| formula | case | method | remark | highest local vibrational mode frequency of the defect (harmonic, frozen host) [cm⁻¹] | net charge on that N (Bader partitioning) [e] |
|---|---|---|---|---|---|
| N on O's site in amorphous InGaZnO4 of low density (5.24 g/cm³) | charge -1, as a nitride ion, with N bonded to Ga at 1.85 Å, In at 2.12 Å, In at 2.14 Å | r²SCAN | a learned potential made the glass | 708 | -1.53 |